* amorphous In-Ga-Zn oxide (In:Ga:Zn = 3:2:1), O atom (bonded to 3 In and 1 Zn; 2.53 Å from the defect) at an O vacancy holding two H (charge +2; as one H on metal and a hydroxyl; the missing O was bonded to 2 In and 1 Ga; nearest metals In at 2.0 Å, In at 2.1 Å, Ga at 2.8 Å, Ga at 3.0 Å and Ga at 3.4 Å): HSE06 on r2SCAN geometries (remark: such values missed their lab check; a learned potential made the glass) quadrupole coupling C_Q of ¹⁷O 2.94 MHz
* beta-Ga2O3 (C2/m), Hf on Ga's site next to a vacancy of Ga, charge -1, spin 1/2, on the Ga site with 4 O at a mean 1.84 Å and the Ga site with 4 O at a mean 1.84 Å, about Cs symmetry, nucleus: Ga with 4 O at 1.83 to 1.86 Å, 3.27 Å from the atom with the most spin, mean of 2 alike: r2SCAN on HSE06 geometries (remark: this charge is never the stable one) quadrupole coupling eQVzz/h of ⁶⁹Ga 13.5 MHz, net spin on the atom (in its Voronoi cell) -0.001 electrons